- GeSb4STe6 (space group P-3m1): LDA (remark: doubtful: it includes the strain energy of another functional's geometry) enthalpy of formation -0.14 eV/atom